DFT results

DFT (PBEsol) gives Ga<sub>2</sub>SiSe (I-42d, #122) a formation energy of -0.22 eV/atom.

DFT (LDA) gives Hf<sub>2</sub>Ta<sub>3</sub>NbC<sub>6</sub> (P-3m1, #164) (remark: doubtful: it includes the strain energy of another functional's geometry) a formation energy of -0.81 eV/atom.

rVV10 predicts that InGa2AlAs4 (R3m) has a formation energy of -0.31 eV/atom.

hybrid DFT (HSE06) gives Mo<sub>2</sub>P<sub>3</sub> (P-6m2, #187) a formation energy of -0.63 eV/atom.

DFT (PBEsol) gives Mg<sub>4</sub>InNbO<sub>8</sub> (F-43m, #216) a formation energy of -2.57 eV/atom.

PET-OMat-S (machine-learned potential) gives Ni<sub>3</sub>Sn<sub>2</sub>Pb (R32, #155) a formation energy of -0.13 eV/atom.

optB86b-vdW gives MoTi<sub>3</sub>C<sub>2</sub>Si<sub>2</sub> (Pmm2, #25) (remark: doubtful: it includes the strain energy of another functional's geometry) a formation energy of -0.28 eV/atom.

DFT (r2SCAN) gives YNi<sub>2</sub>In (P6<sub>3</sub>/mmc, #194) a formation energy of -0.41 eV/atom.

DFT (PBEsol) predicts that Ga<sub>6</sub>AlSb<sub>7</sub> (I-4m2, #119) has a formation energy of -0.12 eV/atom.

hybrid DFT (HSE06) gives CoIn<sub>2</sub>Cu (P4/mmm, #123) (remark: not the ground state; doubtful: it relaxed to a cell whose proportions differ from the given one's by over 8%) a formation energy of 0.04 eV/atom.

r2SCAN+SOC gives PbGe<sub>3</sub>Te<sub>8</sub> (P422, #89) (remark: doubtful: it includes the strain energy of another functional's geometry) a formation energy of 0.08 eV/atom.

WC predicts that Sr4SSe3 (Pmmm) has a formation energy of -2.26 eV/atom.